DFT results

4H-SiC in P63mc, Be on C's site, 4H polytype, charge +3, spin 1/2, on the quasi-cubic site of C, about C1 symmetry, nucleus: C with 4 Si at 1.84 to 1.90 Å, 3.64 Å from the atom with the most spin
functional: DFT-HSE06
smallest-magnitude principal value of the ¹³C hyperfine tensor: 12.3 MHz
¹³C hyperfine tensor eigenvalue with the second-largest absolute value: 12.5 MHz
principal ¹³C hyperfine coupling constant of largest magnitude: 20.4 MHz
core contribution to A_iso(¹³C): -2.34 MHz

C in Fd-3m, N on C's site next to Sn on C's site, charge 0, spin 1/2, about Cs symmetry, nucleus: C with 3 C at 1.49 to 1.50 Å, with the most spin
functional: DFT-HSE06
smallest-magnitude principal value of the ¹³C hyperfine tensor: 108 MHz
¹³C hyperfine tensor eigenvalue with the second-largest absolute value: 109 MHz
principal ¹³C hyperfine coupling constant of largest magnitude: 308 MHz
core contribution to A_iso(¹³C): -79.5 MHz